Simulation summary

With DFT (r2SCAN), we obtain for Pb₄MgSe₄Te [I4mm] an a-axis lattice constant of 4.388 Å, a c-axis lattice parameter of 30.46 Å, a density of 7.340 g/cm³ and an average nearest-neighbor distance ⟨d_NN⟩ of 2.874 Å.

With DFT (PBEsol), we obtain for a free-standing 2D crystal of BiOCl a computed band-gap energy of 2.67 eV.

Calculations on CoRuGe₂Si₂ [R-3m] with SevenNet-l3i5 (machine-learned potential) yield a min. optical phonon freq. at Γ (imag. as negative) of 110.2 cm^-1.

Calculations on ScSbS [P4/nmm] with optPBE-vdW yield a V/N of 22.3 Å^3/atom.

Calculations on Zn₅SeTe₄ [I-4] with DFT-LDA yield a formation enthalpy of -0.45 eV per atom.

With hybrid DFT (HSE06), we obtain for In₃AgAu₂Y₂Ca [Ima2] (remark: doubtful: it includes the strain energy of another functional's geometry) a formation enthalpy of -0.71 eV per atom.

With DFT-LDA, we obtain for the niobium oxide NbO₂ [Fm-3m] a mean density of states in a window of roughly ±0.2 eV centred on E_F of 1.152 states/eV per atom, an average band velocity magnitude at E_F of 1.942 10⁵ m/s and an energy relative to the I41/a phase of 148.0 meV atom⁻¹.

With DFT (r2SCAN), we obtain for AlIn₂PAs₂ [Pm] (uniaxial strain ε = -1% along [001]) an a-axis lattice constant of 7.228 Å, a unit-cell parameter b of 4.175 Å, a c-axis lattice parameter of 10.12 Å, a density of 4.755 g/cm³, an average nearest-neighbor distance ⟨d_NN⟩ of 2.496 Å and a shortest bond length from Al to its first coordination sphere of 2.352 Å.

Calculations on InB₃P₃As [Cm] (+0.5% (001) biaxial strain) with hybrid DFT (HSE06) yield a computed band-gap energy of 0.60 eV.

With hybrid DFT (HSE06), we obtain for A15 SnV₃ a bulk modulus K of 186 GPa.

With AK13, we obtain for the lead mercury zinc telluride Pb₂HgZn₂Te₅ [R3m] (lattice fixed to that of Cd₂HgZn₂Te₅) a conduction-band effective mass of 0.20 m_0.

Calculations on intermetallic Co₂PtNi [Amm2] (-1.5% (100) biaxial strain) with DFT (r2SCAN) yield a magnetic moment per atom of 1.26 μB per atom.

Calculations on intermetallic Mg₂ZrAu [I4/mmm] with PET-OMat-S (machine-learned potential) yield an elastic constant C44 of 38.53 GPa, a ν_H of 0.327, a polycrystalline P-wave velocity of 4.131 km s⁻¹, a shear sound speed (polycrystalline) of 2.095 km s⁻¹ and a Debye temperature from elastic wave velocities of 256.3 K.

Calculations on ZnSrOTe [P6₃mc] with DFT (r2SCAN) yield a computed band-gap energy of 2.48 eV.

Calculations on Ga4Al3P6As [R3m] (+0.5% biaxial strain in the (10-10) plane) with DFT (r2SCAN) (remark: doubtful) yield a conduction-band effective mass of 0.38 m_0.

With TM, we obtain for Cu₄Zr₄Si₃Ge [Pm] a mean density of states in a window of roughly ±0.4 eV centred on E_F of 0.446 states/eV per atom.

Calculations on Zr₆GeSb₂ [P-62m] (P-62m ordered phase, 42% dissimilar pairs) with AM05 yield a mean density of states in a window of roughly ±0.4 eV centred on E_F of 0.630 states/eV per atom.

With DFT (PBEsol), we obtain for intermetallic TiNbRu₃Al₃ [Pmm2] a V/N of 14.6 Å^3/atom.

Calculations on intermetallic ScTiRu [Pmmm] with DFT (PBEsol) yield a mean density of states in a window of roughly ±0.4 eV centred on E_F of 0.906 states/eV per atom.

Calculations on CaBF₅ [Pmn2₁] with hybrid DFT (HSE06) yield a computed band-gap energy of 10.00 eV.

With DFT (r2SCAN), we obtain for NiPdGe2 [P21/m] a density of 8.955 g/cm³, an average nearest-neighbor distance ⟨d_NN⟩ of 2.453 Å, an a-axis lattice constant of 4.968 Å, a unit-cell parameter b of 3.365 Å, a c-axis lattice parameter of 6.886 Å and a cell angle beta (conventional cell) of 90.07 °.

Calculations on intermetallic Ta₅VRhNi [Pmm2] with PET-OMat-S (machine-learned potential) yield a V/N of 16.3 Å^3/atom.

Calculations on intermetallic Ag₃Cu₃Pt [Cmcm] (-0.5% (100) biaxial strain) with DFT (PBEsol) yield a computed band-gap energy of 0.00 eV.

With PET-OMat-S (machine-learned potential), we obtain for SiGe7N16 [R-3] a V/N of 8.7 Å^3/atom.